Computed values

According to r2SCAN ΔSCF on r2SCAN+rVV10 geometries, a surface Ni atom (bonded to 4 Si, and to F of the adsorbate; 0.1 Å above the adsorbate-free surface's top heavy atom) beside intact adsorbed MoF6 on pristine NiSi(010) in the Pnma setting with b as the smallest lattice parameter (coverage 0.89 per nm²) (remark: its lab check passed, but had no case like this; the thin slab distorts; the surface is metastable, as it has a lower form; partly dissociated, with a bond stretched by over 18%; at best metastable, as a reacted form is lower) has a core-level Ni 2p3/2 binding-energy shift (relative to the substrate's own line) of -0.98 eV, an initial-state part of the Ni 2p3/2 shift (relative to the substrate's own line) of -0.92 eV and a final-state (screening) part of the Ni 2p3/2 shift (relative to the substrate's own line) of -0.06 eV.